Computed values

[r2SCAN+rVV10] short-circuited SrIrO₃/KNbO₃/SrIrO₃ (001) capacitor with a tetragonal P4mm film and SrO-terminated electrodes, 17 cation planes thick, ending in NbO2, cubic perovskite SrIrO3 strained to fit the film, abrupt single-domain model (remark: not checked against measurements): lowest eigenvalue of the in-plane strain tensor of the electrode matched to the film (tension positive) = 0.2 %, algebraically larger principal strain of the electrode made commensurate with the film (compression negative) = 0.2 %
[r2SCAN+rVV10] shorted parallel-plate capacitor made of (0001)-oriented WZ Al₀.₆₇Sc₀.₃₃N and (111)-oriented, zirconium-terminated ZrN electrodes, 8 cation planes thick, ordered alloy with zigzag chains of the rarer cation, rock-salt ZrN strained to fit the film, abrupt single-domain model (remark: not checked against measurements): lowest eigenvalue of the in-plane strain tensor of the electrode matched to the film (tension positive) = 0.5 %, algebraically larger principal strain of the electrode made commensurate with the film (compression negative) = 1.0 %
[r2SCAN+rVV10] a shorted capacitor of wurtzite GaN (0001) between Ir(111) electrodes, 8 cation planes thick, fcc Ir strained to fit the film, abrupt single-domain model (remark: not checked against measurements): lowest eigenvalue of the in-plane strain tensor of the electrode matched to the film (tension positive) = 1.3 %, algebraically larger principal strain of the electrode made commensurate with the film (compression negative) = 1.3 %
[r2SCAN+rVV10] short-circuited TaN(111)/HfO₂(001)/TaN(111) capacitor with a polar Pca2_1 film and N-terminated electrodes, 8 cation planes thick, rock-salt TaN strained to fit the film, abrupt single-domain model, polarization counted from cubic fluorite (remark: not checked against measurements): lowest eigenvalue of the in-plane strain tensor of the electrode matched to the film (tension positive) = -3.1 %, algebraically larger principal strain of the electrode made commensurate with the film (compression negative) = -2.8 %
[r2SCAN+rVV10] ferroelectric t-PbTiO₃(001) (P4mm) between (001)-oriented platinum plates with no voltage across them, 17 cation planes thick, ending in PbO, fcc Pt strained to fit the film, abrupt single-domain model (remark: not checked against measurements): lowest eigenvalue of the in-plane strain tensor of the electrode matched to the film (tension positive) = -1.4 %, algebraically larger principal strain of the electrode made commensurate with the film (compression negative) = -1.4 %
[r2SCAN+rVV10] short-circuited CoSi₂(001)/Hf₀.₅Zr₀.₅O₂(001)/CoSi₂(001) capacitor with a ferroelectric Pca2_1 film and Si-terminated electrodes, 8 cation planes thick, ordered alloy, fluorite-type CoSi2 strained to fit the film, abrupt single-domain model, polarization counted from cubic fluorite (remark: not checked against measurements): lowest eigenvalue of the in-plane strain tensor of the electrode matched to the film (tension positive) = -5.1 %, algebraically larger principal strain of the electrode made commensurate with the film (compression negative) = -1.2 %
[r2SCAN+rVV10] shorted parallel-plate capacitor made of (0001)-oriented WZ AlN and (111)-oriented, nitrogen-terminated HfN electrodes, 8 cation planes thick, rock-salt HfN strained to fit the film, abrupt single-domain model (remark: not checked against measurements): lowest eigenvalue of the in-plane strain tensor of the electrode matched to the film (tension positive) = -2.8 %, algebraically larger principal strain of the electrode made commensurate with the film (compression negative) = -2.8 %
[r2SCAN+rVV10] shorted parallel-plate capacitor made of (0001)-oriented WZ AlN and (001)-oriented, nickel-terminated NiAl electrodes, 8 cation planes thick, CsCl-type NiAl strained to fit the film, abrupt single-domain model (remark: not checked against measurements): lowest eigenvalue of the in-plane strain tensor of the electrode matched to the film (tension positive) = -6.0 %, algebraically larger principal strain of the electrode made commensurate with the film (compression negative) = -5.0 %
[r2SCAN+rVV10] a shorted capacitor of wurtzite ZnO (0001) between Al(111) electrodes, 8 cation planes thick, fcc Al strained to fit the film, single domain (remark: not checked against measurements): lowest eigenvalue of the in-plane strain tensor of the electrode matched to the film (tension positive) = -0.8 %, algebraically larger principal strain of the electrode made commensurate with the film (compression negative) = -0.8 %
[r2SCAN+rVV10] short-circuited SrRuO₃/BaTiO₃/SrRuO₃ (001) capacitor with a tetragonal P4mm film and RuO₂-terminated electrodes, 17 cation planes thick, ending in BaO, at -3% biaxial strain, cubic perovskite SrRuO3 strained to fit the film, abrupt single-domain model (remark: not checked against measurements): lowest eigenvalue of the in-plane strain tensor of the electrode matched to the film (tension positive) = -1.9 %, algebraically larger principal strain of the electrode made commensurate with the film (compression negative) = -1.9 %
[r2SCAN+rVV10] Mo(110)/ZrO₂(100)/Mo(110) heterostructure in short circuit with ZrO₂ in the P42/nmc phase, 8 cation planes thick, clamped to the polar phase's lattice, pseudocubic indices, fourfold axis in the plane along the polar phase's long axis, bcc Mo strained to fit the film, abrupt single-domain model (remark: not checked against measurements): lowest eigenvalue of the in-plane strain tensor of the electrode matched to the film (tension positive) = 1.2 %, algebraically larger principal strain of the electrode made commensurate with the film (compression negative) = 3.0 %
[r2SCAN+rVV10] a shorted capacitor of tetragonal (P4mm) BaTiO3 (001) between Ru-ended RuAl(001) electrodes, 17 cation planes thick, ending in TiO2, CsCl-type RuAl strained to fit the film, abrupt single-domain model (remark: not checked against measurements): lowest eigenvalue of the in-plane strain tensor of the electrode matched to the film (tension positive) = -5.9 %, algebraically larger principal strain of the electrode made commensurate with the film (compression negative) = -5.9 %
[r2SCAN+rVV10] ferroelectric t-BaTiO₃(001) (P4mm) between (001)-oriented gold plates with no voltage across them, 16 cation planes thick, ending in TiO2 below and BaO above, fcc Au strained to fit the film, abrupt single-domain model (remark: not checked against measurements): lowest eigenvalue of the in-plane strain tensor of the electrode matched to the film (tension positive) = -3.6 %, algebraically larger principal strain of the electrode made commensurate with the film (compression negative) = -3.6 %
[r2SCAN+rVV10] a shorted capacitor of polar (Pca21) Hf0.5Zr0.5O2 (001) between TiN(110) electrodes, 8 cation planes thick, ordered alloy, rock-salt TiN strained to fit the film, abrupt single-domain model, polarization counted from cubic fluorite (remark: not checked against measurements): lowest eigenvalue of the in-plane strain tensor of the electrode matched to the film (tension positive) = 1.4 %, algebraically larger principal strain of the electrode made commensurate with the film (compression negative) = 3.3 %
[r2SCAN+rVV10] ferroelectric t-BaTiO₃(001) (P4mm) between (001)-oriented palladium plates with no voltage across them, 17 cation planes thick, ending in TiO2, fcc Pd strained to fit the film, abrupt single-domain model (remark: not checked against measurements): lowest eigenvalue of the in-plane strain tensor of the electrode matched to the film (tension positive) = 1.7 %, algebraically larger principal strain of the electrode made commensurate with the film (compression negative) = 1.7 %
[r2SCAN+rVV10] a shorted capacitor of wurtzite Al0.67Sc0.33N (0001) between Pt(111) electrodes, 16 cation planes thick, ordered alloy with zigzag chains of the rarer cation, fcc Pt strained to fit the film, abrupt single-domain model (remark: not checked against measurements): lowest eigenvalue of the in-plane strain tensor of the electrode matched to the film (tension positive) = 1.3 %, algebraically larger principal strain of the electrode made commensurate with the film (compression negative) = 1.8 %